Simulation summary

Q: What does DFT (LDA) give for the (11-20) surface of Ga3AlPAs3 (space group R3m) (4.0 Å film)?
A: The ionization potential is 5.5 eV.

Q: What does DFT-PBE give for WGeSi (space group Fmm2, #42)?
A: The lattice constant a is 4.651 angstrom, the b-axis length is 13.96 angstrom, the unit cell dimension c is 8.070 angstrom, the mass density is 10.82 g/cc, the average distance from each atom to its closest neighbor is 2.639 angstrom and the separation of the closest pair of atoms is 2.614 angstrom.

Task: estimate the DFT-PBE result for a substitutional B impurity at the Si site (BSi) in Ge5Si (space group Imm2, #44) (dopant: B, 11.1%).
Answer: lattice constant a 4.006 angstrom, b-axis length 12.06 angstrom, unit cell dimension c 5.688 angstrom, mean dopant–neighbour distance over the 4 closest atoms 2.170 angstrom and atomic volume change ΔΩ/Ω_0 -1.623 %

Q: What does DFT-r2SCAN give for neutral antisite In on the Ga sublattice (InGa) in a sheet of ordered In0.5Ga0.5Se (48-atom supercell) (remark: doubtful)?
A: The CBM depth below vacuum is 3.5 eV.

Task: estimate the MACE-MPA-0 (machine-learned potential) result for MnFe2Ni3 (space group Pmmm).
Answer: ΔH_f 0.0 eV atom⁻¹

As measured, SiO2 (quartz, P3121) has a mean surface energy of 0.78 J/m² (powder).
Q: What does DFT (LDA) give for the (0001) surface plane of alpha-quartz silicon dioxide (9.1 Å thick film) (remark: doubtful: it includes the strain energy of another functional's geometry)?
A: The surface energy is 2.5 J m⁻².

Q: What does MACE-MPA-0 (machine-learned potential) give for Ti2PtPdSi2 (space group Pmn2_1, #31)?
A: The ΔH_f is -0.9 eV atom⁻¹.

Task: estimate the optB88-vdW result for a 2D slab of 1T-platinum diselenide (space group P-3m1, #164) (1 layer thick).
Answer: CBM depth below vacuum 4.6 eV